r2SCAN predicts that Al3Cu2Fe in Cmmm has a mean Bader charge (Fe) of -2.09 e, a mean Bader charge (Cu) of -1.36 e and a mean Bader charge (Al) of 1.60 e.

r2SCAN+rVV10 predicts that BiAuCa in P63mc has a mean Bader charge (Ca) of 1.41 e, a mean Bader charge (Au) of -0.98 e and a mean Bader charge (Bi) of -0.43 e.

r2SCAN gives Fe5VZr2B2 in P4/mbm a mean Bader charge (Zr) of 1.52 e, a mean Bader charge (V) of 0.81 e, a mean Bader charge (Fe) of -0.41 e and a mean Bader charge (B) of -0.89 e.

r2SCAN+rVV10 gives La4GeBi2 in I-42d a mean Bader charge (La) of 1.30 e, a mean Bader charge (Ge) of -1.94 e and a mean Bader charge (Bi) of -1.64 e.